[r²SCAN ΔSCF on r²SCAN+rVV10 geometries] amorphous HfO2 with 6.7 OH groups/nm², surface Hf atom (bonded to 6 O, and to C of the adsorbate; 3.3 Å below the adsorbate-free surface's top heavy atom) beside intact adsorbed CO, coverage = 0.84/nm2 (remark: its lab check passed, but had no case like this; one small patch, and a learned potential made the glass; less sure for a transition metal in a compound): Hf 4f7/2 BE shift from the substrate signal = 0.29 eV, initial-state part of BE(Hf 4f7/2) − BE(substrate Hf 4f7/2) = 0.18 eV, final-state term of ΔE_B(Hf 4f7/2) relative to the substrate peak = 0.11 eV
[PBEsol ΔSCF on r²SCAN+rVV10 geometries] dried amorphous SiO2, with strained, exposed Si and 1.4 free OH per nm², Hf atom (in C3H9HfO3; bonded to 3 O, and to 3 O of the surface) of reacted Hf(OMe)4 (split into C3H9HfO3 (on O and Si) and CH3O (on Si)), coverage 0.69 per nm² (remark: not checked against measurements; one small patch, and a learned potential made the glass; the surface is metastable, as it has a lower form; other products may be lower; less sure for a transition metal in a compound): core-level Hf 4f7/2 binding-energy shift (relative to Hf bonded to 4 O in gaseous Hf(OMe)4) = 0.25 eV